First-principles data

| Crystal | Space group | Functional | Result |
|---|---|---|---|
| HfNbSi (hafnium niobium silicide) | P4/nmm | r2SCAN | plasma energy 4.36 eV; RMS Fermi velocity 5.63 ×10⁵ m/s; ρ0 × λ 16.1 ×10⁻¹⁶ Ω m²; minimum unscreened plasma frequency 3.19 eV; maximum plasma frequency 4.83 eV; ρ × λ (best axis) 13.9 ×10⁻¹⁶ Ω m² |
| Ba2IClF2 | P4mm | r2SCAN+rVV10 | formation energy per atom -3.45 eV/atom |
| CsLiNpBr6 (cesium lithium neptunium bromide) | P-31c | r2SCAN+U | occupied Br 4p band center relative to the valence band maximum -1.08 eV |
| AgNiF4 | P21/c | r2SCAN+U | Pugh's ductility index (B/G) 3.23; longitudinal sound velocity vL 5.05 km s⁻¹; shear sound velocity 2.37 km s⁻¹; mean sound velocity vm 2.66 km s⁻¹; Debye characteristic temperature 341 K; κph,min 1.0 W m-1 K-1 |